## MoPO4 (Imma)
r2SCAN+U results
cell volume per atom: 13.7 Å^3/atom